titanium impurity at the CSL Σ5 (210)[001] symmetric tilt boundary in fcc copper, substitutional at the most open Cu site, one solute per 0.86 nm²; DFT-r2SCAN (remark: this method missed its lab check); segregation energy from substitutional solution in bulk copper (negative when the solute is bound) -0.36 eV
F at the coincidence-site-lattice interface Cu(111)/bcc Ta(110), 0.78 nm² of interface per solute atom, supercell with 14:10 surface cells, rotation angle 10.2°, in-plane strains in Ta of 3.1% and -2.7%; DFT-PBEsol (remark: not checked against measurements; an idealized interface, with no sites tried inside the Ta); segregation energy at the preferred site with respect to the substitutional position in bulk Cu (negative = exothermic) -1.69 eV
Ga segregated to the coincidence interface between Cu(111) and Ru(0001), 0.72 nm² of interface per solute atom, supercell with 13:12 surface cells, rotation angle 16.1°, in-plane strains in Ru of -2.7% and -2.7%; RPBE (remark: not checked against measurements; an idealized interface, with no sites tried inside the Ru); segregation energy at the preferred site with respect to the substitutional position in bulk Cu (negative = exothermic) -0.32 eV
S at the Cu/TaN coincidence phase boundary, (111) plane of Cu against the N-terminated (0001) plane of WC-type TaN, substitutional on Cu (2.9 Å from the interface plane, one solute per 0.66 nm²), 4:3 commensurate cells, misorientation 30°, TaN strains -0.6% and -0.6%; DFT-r2SCAN (remark: not checked against measurements; an idealized interface, with no sites tried inside the TaN); segregation energy from substitutional solution in bulk copper (negative when the solute is bound) 0.07 eV
Al at the coincidence-type interphase boundary between (111)-oriented Cu and (0001)-oriented, Ta-terminated trigonal Ta$_2$N, substitutional on Cu (1.0 Å from the interface plane, one solute per 0.72 nm²), 13:9 commensurate cells, misorientation 13.9°, Ta$_2$N strains -1.2% and -1.2%; DFT-r2SCAN (remark: not checked against measurements; an idealized interface, with no sites tried inside the Ta2N); segregation energy from substitutional solution in bulk copper (negative when the solute is bound) -0.08 eV
Zn at the metal/ceramic-type coincidence boundary joining Cu(111) to the Si-terminated (111) face of 3C-SiC, solute at the most compressed of the Cu sites, 0.72 nm² of interface per solute, matching 13:9 surface unit cells, rotated 13.9°, SiC at -1.4% and -1.4% strain; DFT-r2SCAN (remark: not checked against measurements; an idealized interface, with no sites tried inside the SiC); segregation energy from substitutional solution in bulk copper (negative when the solute is bound) 0.02 eV
Si at the coincidence interface of Cu(111) with two sheets of graphene, one solute atom per 0.66 nm², matched at 12:13 surface cells, rotated by 16.1°, graphene strained by -1.5% and -1.5%; RPBE+D4 (remark: not checked against measurements; an idealized interface, with no sites tried inside the graphene); segregation energy at the preferred site with respect to the substitutional position in bulk Cu (negative = exothermic) -0.30 eV
Ru at the Cu/α-Al$_2$O$_3$ coincidence phase boundary, (111) plane of Cu against the Al-terminated (0001) plane of α-Al$_2$O$_3$, one solute per 0.72 nm² of interface, lattice-matched at 13:4 surface cells with a 13.9° twist, mismatch strain of -4.2% and -4.2% taken up by Al$_2$O$_3$; RPBE (remark: not checked against measurements; an idealized interface, with no sites tried inside the Al2O3; the cell's two interfaces act on each other across the thin layer); segregation energy at the preferred site with respect to the substitutional position in bulk Cu (negative = exothermic) -0.15 eV
Ag at the Cu/β-Si$_3$N$_4$ coincidence phase boundary, (111) plane of Cu against (0001) plane of β-Si$_3$N$_4$, solute at the most stable interstitial site, one per 0.50 nm², 9:1 coincidence cell, 0° rotation, Si$_3$N$_4$ strained by -0.3% and -0.3%; DFT-r2SCAN (remark: not checked against measurements; an idealized interface, with no sites tried inside the Si3N4); segregation energy from substitutional solution in bulk copper (negative when the solute is bound) 1.02 eV
Co at the coincidence interface of Cu(111) with N-terminated TiN(111), substituting on the most open Cu site, one solute atom per 0.66 nm², matched at 4:3 surface cells, rotated by 30°, TiN strained by -2.4% and -2.4%; DFT-r2SCAN (remark: not checked against measurements; an idealized interface, with no sites tried inside the TiN); segregation energy from substitutional solution in bulk copper (negative when the solute is bound) -0.01 eV
Co segregated to the coincidence interface between Cu(111) and Ti(0001), 0.66 nm² of interface per solute atom, supercell with 4:3 surface cells, rotation angle 30°, in-plane strains in Ti of -0.6% and -0.6%; RPBE (remark: not checked against measurements; an idealized interface, with no sites tried inside the Ti); segregation energy at the preferred site with respect to the substitutional position in bulk Cu (negative = exothermic) -0.47 eV
S at the coincidence-site interface formed by Cu(111) and wurtzite-type AlN(000$\bar{1}$) with N termination, one solute per 0.72 nm² of interface, lattice-matched at 13:9 surface cells with a 13.9° twist, mismatch strain of -2.2% and -2.2% taken up by AlN; DFT-r2SCAN (remark: not checked against measurements; an idealized interface, with no sites tried inside the AlN); segregation energy at the preferred site with respect to the substitutional position in bulk Cu (negative = exothermic) -0.89 eV